Compound  System  Theory  Remark  ¹⁷O quadrupolar coupling constant C_Q [MHz]  Quadrupolar asymmetry parameter ηQ
amorphous InGaZnO4 (cooled at 3 K/ps)  O atom (bonded to 1 In and 2 Ga at 1.84 to 2.18 Å), defect-free, quenched sample 3  r2SCAN meta-GGA  such values missed their lab check; a learned potential made the glass  5.47  0.11